Simulation summary

PBEsol on rescaled r2SCAN geometries run on cubic Ir (iridium) (No. 225), free-standing 0.77 nm thick (100) film, slab of 4 atomic layers, ordered Cl adlayer (6.7 atoms/nm²) on the top surface, 300 K, transport along [001] (remark: not checked against measurements) finished: ballistic conductance per width = 15.1 G₀/nm, ballistic conductance per cross-sectional area = 1.53 ×10¹⁵ S/m², ratio to the bulk's ballistic conductance per area = 0.742, ratio to the bulk's conductivity (at the same constant relaxation time) = 0.429, ratio to the clean film's ballistic conductance (along the same crystal direction) = 0.682
RPBE on rescaled r2SCAN geometries run on tetragonal TaP (tantalum phosphide) (No. 109), free-standing 0.66 nm thick (100) film, number of atomic layers: 4, T: 300 K, transport axis: [001] (remark: not checked against measurements) finished: ballistic conductance per width = 1.94 G₀/nm, ballistic conductance per cross-sectional area = 0.224 ×10¹⁵ S/m², ratio to the bulk's ballistic conductance per area = 9.38, ratio to the bulk's conductivity (at the same constant relaxation time) = 6.75
RPBE on rescaled r2SCAN geometries run on cubic CoSi2 (cobalt disilicide) (No. 225), free-standing 1.24 nm thick (100) film, thickness 9 atomic layers, two Si-terminated surfaces, plus an ordered top-side N adlayer, areal density 7.1 at./nm², T = 300 K, I ∥ [011] (remark: not checked against measurements) finished: ballistic conductance per width (Fermi level shifted by -0.2 eV) = 10.1 G₀/nm, ballistic conductance per width (Fermi level shifted by -0.1 eV) = 9.50 G₀/nm, ballistic conductance per width (Fermi level shifted by +0.1 eV) = 8.61 G₀/nm, ballistic conductance per width (Fermi level shifted by +0.2 eV) = 8.25 G₀/nm
PBEsol on rescaled r2SCAN geometries run on cubic NiAl (nickel monoaluminide) (No. 221), free-standing 0.61 nm thick (110) film, slab of 3 atomic layers, ordered O adlayer (8.6 atoms/nm²) on the top surface, 300 K, transport along [001] (remark: not checked against measurements) finished: ballistic conductance per width = 6.64 G₀/nm, ballistic conductance per cross-sectional area = 0.848 ×10¹⁵ S/m², ratio to the bulk's ballistic conductance per area = 0.852, ratio to the bulk's conductivity (at the same constant relaxation time) = 0.537, ratio to the clean film's ballistic conductance (along the same crystal direction) = 0.706
RPBE on rescaled r2SCAN geometries run on cubic RuAl (ruthenium aluminide) (No. 221), free-standing 0.63 nm thick (110) film, number of atomic layers: 3, T: 300 K, transport axis: [001] (remark: not checked against measurements) finished: ballistic conductance per width = 8.34 G₀/nm, ballistic conductance per cross-sectional area = 1.01 ×10¹⁵ S/m², ratio to the bulk's ballistic conductance per area = 0.813, ratio to the bulk's conductivity (at the same constant relaxation time) = 0.544
RPBE on rescaled r2SCAN geometries run on orthorhombic NiSi (nickel monosilicide) (No. 62), free-standing 1.17 nm thick (010) film, slab of 7 atomic layers, ordered F adlayer (3.5 atoms/nm²) on the top surface, 300 K, transport along [100] (remark: not checked against measurements) finished: ballistic conductance per width (Fermi level shifted by -0.2 eV) = 6.91 G₀/nm, ballistic conductance per width (Fermi level shifted by -0.1 eV) = 7.52 G₀/nm, ballistic conductance per width (Fermi level shifted by +0.1 eV) = 8.80 G₀/nm, ballistic conductance per width (Fermi level shifted by +0.2 eV) = 8.29 G₀/nm
r2SCAN meta-GGA run on PtAl (P213), free-standing 2.19 nm thick (100) film, 18 atomic layers, both faces Al/Pt-terminated and cut 0.92 Å above the next Al/Pt layer, 300 K, current along the less conductive in-plane <100> axis (remark: not checked against measurements) finished: ballistic conductance per width = 5.42 G₀/nm, ballistic conductance per cross-sectional area = 0.191 ×10¹⁵ S/m², ratio to the bulk's ballistic conductance per area = 0.946, ratio to the bulk's conductivity (at the same constant relaxation time) = 0.881
r2SCAN meta-GGA run on cubic Al (aluminum) (No. 225), free-standing 2.96 nm thick (110) film, number of atomic layers: 21, T: 300 K, transport axis: [1-10] (remark: not checked against measurements) finished: ballistic conductance per width (Fermi level shifted by -0.2 eV) = 45.7 G₀/nm, ballistic conductance per width (Fermi level shifted by -0.1 eV) = 46.6 G₀/nm, ballistic conductance per width (Fermi level shifted by +0.1 eV) = 47.1 G₀/nm, ballistic conductance per width (Fermi level shifted by +0.2 eV) = 46.5 G₀/nm
PBEsol on rescaled r2SCAN geometries run on tetragonal CuAl2 (copper dialuminide) (No. 140), free-standing 0.37 nm thick (101) film, 6 atomic planes, Al termination top and bottom, bulk-truncated d_12(Al–Cu) = 0.34 Å, 300 K, I ∥ [010] (remark: not checked against measurements) finished: ballistic conductance per width = 4.16 G₀/nm, ballistic conductance per cross-sectional area = 0.858 ×10¹⁵ S/m², ratio to the bulk's ballistic conductance per area = 0.899, ratio to the bulk's conductivity (at the same constant relaxation time) = 0.589
RPBE on rescaled r2SCAN geometries run on tetragonal MoSi2 (molybdenum disilicide) (No. 139), free-standing 0.91 nm thick (110) film, number of atomic layers: 4, T: 300 K, transport axis: [1-1-1] (remark: not checked against measurements) finished: ballistic conductance per width = 4.82 G₀/nm, ballistic conductance per cross-sectional area = 0.408 ×10¹⁵ S/m², ratio to the bulk's ballistic conductance per area = 2.81, ratio to the bulk's conductivity (at the same constant relaxation time) = 1.88
r2SCAN on rescaled PBEsol geometries run on cubic CoAl (cobalt aluminide) (No. 221), free-standing 1.87 nm thick (111) film, 23-atomic-layer slab, Al termination on both surfaces, 300 K, current ∥ [1-21] (remark: not checked against measurements) finished: ballistic conductance per width = 10.3 G₀/nm, ballistic conductance per cross-sectional area = 0.428 ×10¹⁵ S/m², ratio to the bulk's ballistic conductance per area = 1.11, ratio to the bulk's conductivity (at the same constant relaxation time) = 0.814
r2SCAN meta-GGA run on cubic Cu (copper) (No. 225), free-standing 0.62 nm thick (111) film, slab of 3 atomic layers, ordered Cl adlayer (9 atoms/nm²) on the top surface, 300 K, transport along [1-21] (remark: not checked against measurements; the adsorbed atoms are so close that they probably repel and overlap) finished: ballistic conductance per width (Fermi level shifted by -0.2 eV) = 9.04 G₀/nm, ballistic conductance per width (Fermi level shifted by -0.1 eV) = 9.15 G₀/nm, ballistic conductance per width (Fermi level shifted by +0.1 eV) = 9.37 G₀/nm, ballistic conductance per width (Fermi level shifted by +0.2 eV) = 9.87 G₀/nm
RPBE on rescaled r2SCAN geometries run on tetragonal WSi2 (tungsten disilicide) (No. 139), free-standing 2.97 nm thick (101) film, 30 atomic planes, Si termination top and bottom, bulk-truncated d_12(Si–W) = 0.99 Å, 300 K, I ∥ [1-1-1] (remark: not checked against measurements) finished: ballistic conductance per width = 9.29 G₀/nm, ballistic conductance per cross-sectional area = 0.240 ×10¹⁵ S/m², ratio to the bulk's ballistic conductance per area = 1.51, ratio to the bulk's conductivity (at the same constant relaxation time) = 0.691
PBEsol + non-self-consistent spin-orbit coupling run on Pt (Fm-3m), free-standing 1.81 nm thick (111) film, 8 atomic layers, 300 K, current along [1-21] (remark: not checked against measurements) finished: ballistic conductance per width (Fermi level shifted by -0.2 eV) = 37.7 G₀/nm, ballistic conductance per width (Fermi level shifted by -0.1 eV) = 37.3 G₀/nm, ballistic conductance per width (Fermi level shifted by +0.1 eV) = 31.0 G₀/nm, ballistic conductance per width (Fermi level shifted by +0.2 eV) = 27.7 G₀/nm
PBEsol + non-self-consistent spin-orbit coupling on rescaled r2SCAN geometries run on Rh (Fm-3m), free-standing 1.76 nm thick (111) film, 8 atomic layers, 300 K, current along [10-1] (remark: not checked against measurements; the relaxation wasn't fully converged; functionals differ widely on its moments) finished: ballistic conductance per width (Fermi level shifted by -0.2 eV) = 45.6 G₀/nm, ballistic conductance per width (Fermi level shifted by -0.1 eV) = 41.5 G₀/nm, ballistic conductance per width (Fermi level shifted by +0.1 eV) = 41.5 G₀/nm, ballistic conductance per width (Fermi level shifted by +0.2 eV) = 40.9 G₀/nm
PBEsol + non-self-consistent spin-orbit coupling on rescaled r2SCAN geometries run on Ru (P63/mmc), free-standing 1.71 nm thick (0001) film, 8 atomic layers, 300 K, current along [11-20] (remark: not checked against measurements) finished: ballistic conductance per width (Fermi level shifted by -0.2 eV) = 34.5 G₀/nm, ballistic conductance per width (Fermi level shifted by -0.1 eV) = 33.6 G₀/nm, ballistic conductance per width (Fermi level shifted by +0.1 eV) = 33.9 G₀/nm, ballistic conductance per width (Fermi level shifted by +0.2 eV) = 34.9 G₀/nm
PBEsol + non-self-consistent spin-orbit coupling on rescaled r2SCAN geometries run on cubic W (tungsten) (No. 229), free-standing 1.83 nm thick (111) film, number of atomic layers: 20, T: 300 K, transport axis: [10-1] (remark: not checked against measurements) finished: ballistic conductance per width = 8.96 G₀/nm, ballistic conductance per cross-sectional area = 0.381 ×10¹⁵ S/m², ratio to the bulk's ballistic conductance per area = 0.462, ratio to the bulk's conductivity (at the same constant relaxation time) = 0.199
PBEsol on rescaled r2SCAN geometries run on hexagonal TaN (tantalum mononitride) (No. 187), free-standing 0.72 nm thick (0001) film, thickness 5 atomic layers, two Ta-terminated surfaces, plus an ordered top-side O adlayer, areal density 6.7 at./nm², T = 300 K, I ∥ [1-100] (remark: not checked against measurements; a slightly lower magnetic state may exist) finished: ballistic conductance per width (Fermi level shifted by -0.2 eV) = 7.58 G₀/nm, ballistic conductance per width (Fermi level shifted by -0.1 eV) = 7.75 G₀/nm, ballistic conductance per width (Fermi level shifted by +0.1 eV) = 6.40 G₀/nm, ballistic conductance per width (Fermi level shifted by +0.2 eV) = 5.38 G₀/nm
PBEsol + non-self-consistent spin-orbit coupling on rescaled r2SCAN geometries run on hexagonal MoP (molybdenum phosphide) (No. 187), free-standing 0.84 nm thick (10-10) film, 6 atomic planes, asymmetric terminations, P-terminated upper surface with an ordered array of 9.7 Cl adatoms per nm², 300 K, current parallel to [0001] (remark: not checked against measurements; the adsorbed atoms are so close that they probably repel and overlap) finished: ballistic conductance per width = 7.95 G₀/nm, ballistic conductance per cross-sectional area = 0.738 ×10¹⁵ S/m², ratio to the bulk's ballistic conductance per area = 0.974, ratio to the bulk's conductivity (at the same constant relaxation time) = 0.524, ratio to the clean film's ballistic conductance (along the same crystal direction) = 0.920
r2SCAN meta-GGA run on cubic CoSi (cobalt monosilicide) (No. 198), free-standing 0.62 nm thick (110) film, [001] transport at 300 K, slab of 12 atomic layers with two silicon-terminated surfaces, each cleaved 0.58 Å above the subsurface Co/Si layer (remark: not checked against measurements; magnetic here, unlike the bulk, perhaps spuriously; functionals differ widely on its moments) finished: ballistic conductance per width = 1.76 G₀/nm, ballistic conductance per cross-sectional area = 0.220 ×10¹⁵ S/m², ratio to the bulk's ballistic conductance per area = 3.35, ratio to the bulk's conductivity (at the same constant relaxation time) = 7.53, share of the ballistic conductance in the majority spin channel = 100 %
PBEsol on rescaled r2SCAN geometries run on orthorhombic TiSi2 (titanium disilicide) (No. 70), free-standing 1.24 nm thick (111) film, a < b < c, 20 atomic layers thick, both surfaces Si-terminated, cut 0.28 Å above the next Si plane, T = 300 K, transport along [10-1] (remark: not checked against measurements; partly reconstructed from the ideal cut) finished: ballistic conductance per width (Fermi level shifted by -0.2 eV) = 6.96 G₀/nm, ballistic conductance per width (Fermi level shifted by -0.1 eV) = 6.46 G₀/nm, ballistic conductance per width (Fermi level shifted by +0.1 eV) = 6.06 G₀/nm, ballistic conductance per width (Fermi level shifted by +0.2 eV) = 5.44 G₀/nm
r2SCAN on rescaled PBEsol geometries run on cubic Co (cobalt) (No. 225), free-standing 1.4 nm thick (111) film, number of atomic layers: 7, T: 300 K, transport axis: [1-21] (remark: not checked against measurements) finished: ballistic conductance per width (Fermi level shifted by -0.2 eV) = 20.1 G₀/nm, ballistic conductance per width (Fermi level shifted by -0.1 eV) = 20.0 G₀/nm, ballistic conductance per width (Fermi level shifted by +0.1 eV) = 20.4 G₀/nm, ballistic conductance per width (Fermi level shifted by +0.2 eV) = 20.2 G₀/nm
PBEsol + non-self-consistent spin-orbit coupling on rescaled r2SCAN geometries run on Nb (Im-3m), free-standing 2.99 nm thick (100) film, 18 atomic layers, 300 K, current along [011] (remark: not checked against measurements) finished: ballistic conductance per width (Fermi level shifted by -0.2 eV) = 60.0 G₀/nm, ballistic conductance per width (Fermi level shifted by -0.1 eV) = 55.1 G₀/nm, ballistic conductance per width (Fermi level shifted by +0.1 eV) = 46.2 G₀/nm, ballistic conductance per width (Fermi level shifted by +0.2 eV) = 39.8 G₀/nm
r2SCAN meta-GGA run on cubic Mo (molybdenum) (No. 229), free-standing 2.9 nm thick (110) film, slab of 13 atomic layers, ordered N adlayer (7.1 atoms/nm²) on the top surface, 300 K, transport along [001] (remark: not checked against measurements) finished: ballistic conductance per width = 34.4 G₀/nm, ballistic conductance per cross-sectional area = 0.919 ×10¹⁵ S/m², ratio to the bulk's ballistic conductance per area = 0.746, ratio to the bulk's conductivity (at the same constant relaxation time) = 0.599, ratio to the clean film's ballistic conductance (along the same crystal direction) = 0.721